[r2SCAN+rVV10] Ru (0001), bare, trichloro(cyclopentadienyl)hafnium adsorbed on a full inhibitor layer of aniline (bound by aniline → C6H6N* + ½ H2; 1.9 per nm²), A = 1.57 nm² per cell: shortest adsorbate–surface Cl–Ru distance (Cl of the adsorbate, Ru of the surface) = 2.45 angstrom, shortest Hf–N distance between the molecule and an inhibitor (Hf in the molecule, N in the inhibitor) = 2.15 angstrom, height of the precursor Hf atom above the topmost heavy atom of the undisturbed layer = 0.7 angstrom, Q_Bader(adsorbate) = -0.15 e